## the gas-phase reaction Ru(iPrCp)2 → Ru(iPrCp) + iPrCp
PBE0-D3(BJ) results
remark: not checked against measurements
bond dissociation enthalpy at 298 K: 575.6 kJ/mol
reaction entropy at 298 K and 1 bar: 250 J/(mol K)

## BH3 on (2×1) Si0.5Ge0.5(100) with the dimer dangling bonds saturated by hydrogen, one H per dimer atom, coverage 0.82 per nm², intact
r²SCAN+rVV10 results
remark: not checked against measurements; one random arrangement of the alloy
adsorption energy (against half a free B2H6 molecule): 0.19 eV

## zinc-blende AlAs (F-43m), N on As's site, neutral, 1e20 defects/cm³
HSE06 (partly with r²SCAN force constants) + T-matrix and Boltzmann transport results
remark: the same calculation in r2SCAN missed its lab check
mean phonon-defect scattering rate from the mass change alone (0.5 THz): 0.010 ns⁻¹
mean phonon-defect scattering rate from the mass change alone (1 THz): 0.16 ns⁻¹
mean phonon-defect scattering rate from the mass change alone (1.5 THz): 0.85 ns⁻¹
mean phonon-defect scattering rate from the mass change alone (2 THz): 2.9 ns⁻¹
mean phonon-defect scattering rate from the mass change alone (3 THz): 20 ns⁻¹
mean phonon-defect scattering rate from the mass change alone (4 THz): 61 ns⁻¹

## CH4 on H-terminated diamond(100)-(2×1), one H per dimer atom, coverage 0.99 per nm², intact
r²SCAN+rVV10 results
shortest nonbonded distance from adsorbate C to surface H: 2.84 Å
largest change in C-H bond length on adsorption: 0.002 Å

## bilayer of WSSe (S-W-Se from the bottom) on WSSe (Se-W-S from the bottom) midway between AbA BcB and AbA CaC stacking, sites lettered from the bottom, anions in capitals, in an applied vertical field D/ε0, positive upward, atoms held fixed
LDA results
remark: not checked against measurements
energy relative to AbA BcB stacking at 2 V/nm: 18.28 meV per unit cell

## Ru(dmbd)(CO)2* on a-Al2O3 (7.2 OH per nm²), formed via Ru(dmbd)(CO)3 → Ru(dmbd)(CO)2* + CO, reaction Ru(dmbd)(CO)2* + H2 → Ru(dmbd)(CO)2(H2) (which leaves the surface), 1.11 nm² cell, gas at 10 Pa
transition-state theory on rev-vdW-DF2//r²SCAN+rVV10 results
remark: not checked against measurements; one patch of a glass that a learned potential made; the slab has a lower form
Arrhenius activation energy of the reaction from the adsorbed state (250 °C): 0.74 eV
log10 of the rate constant of the reaction from the adsorbed state in s⁻¹ (250 °C): 4.7
log10 of the reverse rate constant in s⁻¹ (250 °C): 9.2
log10 of the reaction probability per collision (250 °C): -7.7

## gas-phase dissociation Te(vinyl)2⁻ → Te(vinyl)⁻ + C2H3
ωB97M-V//ωB97X-D3(BJ) results
remark: not checked against measurements; the ion is at best metastable
dissociation energy at 0 K: 0.34 eV

## perovskite-phase CaTiO3 with Ca and O vacancies (1 and 1, respectively, per 8 formula units), lowest arrangement found, stress-free, space group P1, pseudocubic axes a ≤ b ≤ c
PBEsol results
remark: the same calculation in r2SCAN+rVV10 missed its lab check; functionals give different space groups; the cell is polar, so this may be a frozen ferroelectric's response
soft-mode frequency along a: 94 cm-1
soft-mode frequency along b: 270 cm-1
soft-mode frequency along c: 96 cm-1
soft-mode share of the ionic permittivity along a: 0.23
soft-mode share of the ionic permittivity along b: 0.09
soft-mode share of the ionic permittivity along c: 0.22

## amorphous phase of In-Ga-Zn-O with 4:1:1 cation stoichiometry, O atom (neighbours In at 2.06 Å (which has 5 O), In at 2.07 Å (6 O), In at 2.12 Å (5 O), Zn at 2.48 Å (5 O)), defect-free, quenched sample 4, 1 eV broadening, energy scale calibrated to ZnO's measured peak
r²SCAN with half a core hole results
remark: not checked against measurements; a learned potential made the glass
peak cross-section of the O K-edge absorption (1st of 3 peaks): 1.10 Mb
peak cross-section of the O K-edge absorption (2nd of 3 peaks): 0.87 Mb
peak cross-section of the O K-edge absorption (3rd of 3 peaks): 0.83 Mb

## B2* ⟶ 2 B* on TaSi2(10-12) with Si termination
harmonic transition-state theory on rev-vdW-DF2 results
remark: this method missed its lab check on barriers; the surface itself rearranges; a lower path, on which other bonds change too, may exist
log10 of the forward rate constant in s⁻¹ (200 °C): 3.3
log10 of the forward rate constant in s⁻¹ (300 °C): 5.0
log10 of the forward rate constant in s⁻¹ (400 °C): 6.2
log10 of the backward rate constant in s⁻¹ (300 °C, per site at unit coverages): 2.0

## β-Ga2O3 (C2/m), N on O's site, in its lowest form at each charge
HSE06 results
remark: not checked against measurements
transition level above valence band (+1/0): 1.63 eV
pressure coefficient of the transition level's height above the valence band (+1/0): -8 meV/GPa
pressure coefficient of the transition level's depth below the conduction band (+1/0): 54 meV/GPa

## aminated monoclinic HfO2(001), with 3.8 bridging NH2 and 3.8 bridging OH per nm², band of the antisymmetric N-H stretch of NH2 bonded to two Hf (4 modes per cell), 1.1 nm² cell
r²SCAN+rVV10 results
remark: such values missed their lab check in r2SCAN+rVV10
harmonic wavenumber (intensity-weighted mean): 3557 cm-1
anharmonic wavenumber (Morse estimate): 3400 cm-1
harmonic wavenumber with D in place of H: 2618 cm-1

## Si, sodium interstitial, in its lowest form at each charge
HSE06 results
change in formation energy at a hydrostatic volume change of -1.5% (charge +1, Fermi level at the valence band top): 136 meV
change in formation energy at a hydrostatic volume change of +1.5% (charge +1, Fermi level at the valence band top): -131 meV
change in formation energy at -2% biaxial strain in the (001) plane (charge +1, Fermi level at the valence band top): 332 meV
change in formation energy at +2% biaxial strain in the (001) plane (charge +1, Fermi level at the valence band top): -43 meV
change in formation energy at -1% strain under uniaxial stress along [110] (charge +1, Fermi level at the valence band top): 127 meV
change in formation energy at +1% strain under uniaxial stress along [110] (charge +1, Fermi level at the valence band top): -12 meV

## Y substituting for Hf paired with an O vacancy at the 180° domain wall on (100) in polar orthorhombic (Pca2₁) Hf0.5Zr0.5O2, with the tetragonal pattern kept and the polar layers in register, cations ordered in planes that alternate along c, charge +1, defect at (0, 0, 0) and (0.25, -0.25, -0.25) of the non-polar parent's cell, 3-fold O site, one defect per 51 Å² of wall, wall moving with oxygen staying in its cation tetrahedron
r²SCAN+rVV10 results
remark: not checked against measurements; the wall slides freely from some places; the fixed cell favours places midway through a step; depends on the cell's width; uncorrected for its images' field, which can attract the wall
highest overall climb for the wall to pass the defect (easier direction): 0.928 eV
highest overall climb for the wall to pass the defect (harder direction): 1.173 eV

## Ru-substituted hexagonal MoSi2(10-11) (one Mo site, 1.2 Å below the Si-terminated surface)
rev-vdW-DF2 results
height of Ru above the clean surface's top atoms: -1.33 Å
displacement of Ru from the lattice site: 0.13 Å
distance from Ru to the nearest Si: 2.41 Å
Bader charge of Ru: -0.77 e
largest displacement of a host atom: 0.10 Å

## gas-phase Ir(CO)⁺ production via e⁻ + Ir(CO)2 → Ir(CO)⁺ + CO + 2e⁻
PBE0-D3(BJ)//ωB97X-D3(BJ) results
remark: not checked against measurements
thermochemical threshold energy at 0 K: 10.75 eV

## H-covered Ge(001)-2×1, reaction SiCl2(g) + H* → SiHCl2* (insertion in a surface bond) at a surface Sn atom next to Ge, 2.56 nm² cell
RPBE//r²SCAN+rVV10 results
remark: not checked against measurements
adsorption energy before reaction (negative if bound): 0.02 eV
reaction energy (from the separated reactants to the product): -1.35 eV

## surface reaction CH3CCCCH2_ads → CH2CCCCH2_ads + H_ads on CoSi2(110), Co/Si termination
rev-vdW-DF2 results
remark: this method missed its lab check
activation barrier from the adsorbed reactant: 0.73 eV

## AbA/CaC/AbA/BaB-stacked 4-layer MoSe2, sites lettered from the bottom, anions in capitals
rev-vdW-DF2 results
remark: not checked against measurements
valence band maximum relative to the vacuum above: -5.260 eV
conduction band minimum relative to the vacuum above: -4.319 eV

## [Ga(C2H4NO2)2(H2O)2]⁺ cation in water, octahedral, singlet, ligand bound by 2 amine N and 2 carboxyl O; ligand, in any protonation state: glycinate
ωB97M-V/SMD//B3LYP-D4 with no outer waters results
intrinsic atomic orbital charge on Ga: 1.29 e
mean intrinsic atomic orbital charge per glycinate ligand: -0.37 e
mean intrinsic atomic orbital charge per water ligand: 0.22 e
intrinsic atomic orbital charge on the most positive H: 0.447 e

## surface reaction Hf(NH2)Cl3_ads → Hf(NH)Cl3_ads + H_ads on HfN(100), Hf/N termination
harmonic transition-state theory on r²SCAN+rVV10//rev-vdW-DF2 results
remark: the same calculation in rev-vdW-DF2 missed its lab check on barriers; the program warned about an electronic state
log10 of the forward rate constant in s⁻¹ (200 °C): -0.2
log10 of the forward rate constant in s⁻¹ (300 °C): 2.1
log10 of the forward rate constant in s⁻¹ (400 °C): 3.8
log10 of the backward rate constant in s⁻¹ (300 °C, per site at unit coverages): -3.9

## NH2N(ads) → NHN(ads) + H(ads) on the Mo(111) surface
harmonic transition-state theory on rev-vdW-DF2 results
remark: this method missed its lab check on barriers
log10 of the forward rate constant in s⁻¹ (200 °C): 6.3
log10 of the forward rate constant in s⁻¹ (300 °C): 7.6
log10 of the forward rate constant in s⁻¹ (400 °C): 8.5
log10 of the backward rate constant in s⁻¹ (300 °C, per site at unit coverages): 2.8

## monolayer GaSe-type AlS on a polar monolayer of CuInP2S6, √3×√3 on 1×1 cells, rotated by 30°, the polar layer strained to fit, the polar layer's dipole away from GaSe-type AlS, which lies on its side without the Cu
HSE06-D3(BJ) on r²SCAN+rVV10 geometries results
remark: not checked against measurements
electrostatic potential step (vacuum above minus below): -0.495 V

## amorphous phase of In-Ga-Zn-O with 5:1:6 cation stoichiometry, O atom (bonded to 1 In and 3 Zn at 1.93 to 2.17 Å), defect-free, quenched sample 3
LAK on r²SCAN geometries results
remark: such values missed their lab check; a learned potential made the glass
quadrupole coupling C_Q of ¹⁷O: -1.97 MHz